First-principles data

crystal; case; theory; remark; common logarithm of the reaction probability per surface collision from the gas phase at 300 °C, layer blocking not included
elementary step MoO2(acac)2(ads) → MoO(acac)2(ads) + O(ads) on H-precovered Mo(110) (4.6 H per nm²); 1.75 nm² cell, acac: acetylacetonate; harmonic transition-state theory on RPBE//rev-vdW-DF2; may be too fast, as any rise to the separated fragments isn't counted; 0.0
reaction Ru(PhEt)(chd)* → Ru(chd)* + PhEt* on Ru(10-15) precovered with 5.9 NH per nm²; 1.69 nm² cell, PhEt: ethylbenzene, chd: 1,3-cyclohexadiene; harmonic transition-state theory on rev-vdW-DF2; "this method missed its lab check on clean surfaces' barriers; the layer rearranges into a higher form than its reference, and a lower one may exist; the search may have missed a lower arrangement of the layer; may be too fast, as any rise to the separated fragments isn't counted"; 0.0